First-principles data

Within r²SCAN+rVV10, the La₂MgGeO₆ (112̄0) surface in R3̄, No. 148 is found to have a semilocal electron affinity χ = E_vac − EC of 1.89 eV and an ionization potential (semilocal DFT) of 6.74 eV.